Calculated properties

We ran PBEsol on β-molybdenum diboride(11-20) (6.0 Å thin film) (remark: doubtful: it includes the strain energy of another functional's geometry) and found that its surface energy is 3.45 J/m².
We ran SCAN on the (10-10) surface of wurtzite InP (P63mc) (14.6 Å film) (remark: doubtful: it includes the strain energy of another functional's geometry) and found that its surface energy is 0.64 J/m². When InP (F-43m) is measured, the surface energy is 0.86 J/m² ((110) face, fracture surface energy).
When a freestanding sheet of Br1 I1 Pb1 (P3m1) (thickness of 2 layers) is calculated with rev-vdW-DF2 (remark: doubtful), the ionization potential is 6.99 eV.
When Ge1 Mo1 Si5 W2 (Cm) is calculated with PET-OMAD-S (machine-learned potential), the bulk modulus is 206 GPa.
When neutral interstitial P (P_i) in phosphorus (P) (Cmce) (24-atom host supercell) is calculated with LDA, the density of states within about 0.4 eV of the Fermi level is 0.213 states/eV per atom.
When Mg2 O6 Sn1 Ti1 (R3) is calculated with mBJ (remark: doubtful), the mean electron mass is 2.36 electron masses.
We ran LDA on a freestanding sheet of alpha-titanium trichloride (1L) and found that its cleavage energy is 0.18 J/m².
We ran PBEsol on the (100) surface plane of copper diselenide (CuSe2) (Pnnm) (15.0 Å thin film) and found that its surface energy is 0.53 J/m².
When Na6 Sn2 Zn1(010) (C2/m) (5.4 Å thin film) is calculated with LDA, the theoretical band gap is 0.00 eV.
We ran PBE+D3(BJ) on As substituting for S in 2H-MoS2 (P63/mmc) (under +0.75% of biaxial strain in the (0001) plane, 1 in 16) and found that its lattice constant a is 3.173 Å, its lattice constant c is 11.91 Å, its mean distance from the doped site to its 3 nearest neighbours is 2.526 Å and its change in volume per atom is -1.275 %.
We ran PBE on a sheet of Hf6Ta2TeSSe14 and found that its energy of mixing from Hf3TaSSe7 and Hf3TaTeSe7 as such sheets is -0.023 meV/atom.
We ran PBEsol on Cs3 H4 Rb1 (Pm-3m) and found that its hole mass (harmonic mean over directions) is 0.602 m_e, its shear modulus (Hill average) is 7.73 GPa, its Young's modulus (Hill average) is 18.65 GPa, its highest zone-centre vibration of the computed cell is 522.9 cm⁻¹, its energy of mixing from RbH and CsH in the Fm-3m structure is 7.860 meV/atom and its Poisson's ratio (Hill average) is 0.206.
When Ag4 Cs3 K1 O4 (Imm2) is calculated with MACE-MPA-0 (machine-learned potential), the bulk modulus is 24 GPa.
We ran rev-vdW-DF2 on the neutral vanadium vacancy (Vac_V) in Cr1 Se2 Te2 V1 (P-6m2) (24-atom host supercell) (remark: doubtful) and found that its density of states within about 0.4 eV of the Fermi level is 0.596 states/eV per atom.
When Be1 Cd1 Se3 Zn1(11-20) (P3m1) (4.0 Å thin film) is calculated with r2SCAN, the surface energy is 0.24 J/m².
We ran vdW-DF-cx on Na5InSe4 (P21/m) and found that its mean electron mass is 0.23 electron masses.
We ran revPBE+D3(BJ) on the (111) surface of NaPb3 (Pm-3m) (14.0 Å film) and found that its work function is 3.62 eV.
We ran WC on Li4 N2 Sr1 (I41/amd) and found that its mean electron mass is 0.25 electron masses.
When the (001) surface of tetragonal BaO2 (I4/mmm) (10.1 Å film) is calculated with HSE06@PBE, the ionization potential is 5.73 eV.
When the (11-20) surface of RuCoNi (P3m1) (6.5 Å film) is calculated with PBEsol (remark: doubtful: it includes the strain energy of another functional's geometry), the surface energy is 2.73 J/m².
We ran PBEsol on a B-on-Si substitution (B_Si) (site 2 of 2) in α-silicon nitride (substitution level 1/12) (remark: doubtful: it includes the strain energy of another functional's geometry) and found that its substitution energy is 2.69 eV.
When As2 Ga1 In2 Sb1(11-20) (P3m1) (4.4 Å thin film) is calculated with HSEsol, the theoretical band gap is 1.90 eV.
When a (010) thin film of Al2 Ti1 (thickness ~12 Å, Ru replacing the outermost Al atoms) is calculated with PBE, the density of states within about 0.2 eV of the Fermi level is 0.793 states/eV per atom.
When As2 Ga2 In2 P1 Sb1 (Pm) is calculated with PBEsol, the energy of mixing from Ga4PAs2Sb and In4PAs2Sb in the Pm structure is 18.23 meV/atom.